DFT results

CuZnGaO2(SO4) [Cc] was studied in HSE, where its energy of formation equals -1.41 eV per atom.

VIr2N [R3m] was studied in r²SCAN, where its energy of formation equals -0.58 eV per atom.

CsAgHfTeSe2 [Cmcm] was studied in r2SCAN+rVV10, where its energy of formation equals -1.09 eV per atom.

Ti2WB5 [Cmcm] was studied in r²SCAN, where its energy of formation equals -0.93 eV per atom.

ordered Zr2.5Ti0.5N2 [Cm] was studied in r²SCAN, where its energy of formation equals -1.59 eV per atom.

ordered In0.5Al0.5P [Pna2_1] was studied in r2SCAN+rVV10, where its energy of formation equals -0.54 eV per atom.

NiAs-type MgTe [P63/mmc] was studied in HSE, where its energy of formation equals -0.99 eV per atom. Experiment gives MgTe (phase not stated) a formation enthalpy of -209.3 kJ/mol (298.15 K).

CoRuPd [R-3m] was studied in r²SCAN, where its energy of formation equals 0.18 eV per atom.

Nb2FeNiSi2 [Pmc2_1] was studied in r²SCAN, where its energy of formation equals -0.65 eV per atom.

Within r²SCAN, Mg63Zn8GeN48 [P3] is found to have an energy of formation of -0.77 eV per atom.

DyPtIn [P-62m] was studied in r²SCAN, where its energy of formation equals -1.15 eV per atom.

Within r²SCAN, LiRh4In3Ga2 [Cmmm] is found to have an energy of formation of -0.53 eV per atom.

Ca5V4O15 [P321] was studied in r²SCAN, where its energy of formation equals -2.94 eV per atom.

Within HSE, CdGaON [Pca21] is found to have an energy of formation of -0.80 eV per atom.

Within HSE, Ca5Al6V4O24 [I4_122] is found to have an energy of formation of -2.90 eV per atom.

Within r2SCAN+rVV10, NbMo2O8 [P21/m] is found to have an energy of formation of -2.35 eV per atom.